compound & space group & system & functional & Curie-Weiss temperature by linear response [K] & magnon bandwidth by linear response [meV] & magnon speed by linear response [km/s] \\
\hline
NaV$_{2}$HSe$_{2}$ & C2/m & transition: Néel & r²SCAN linear response & -1387 & 422 & 119.7 \\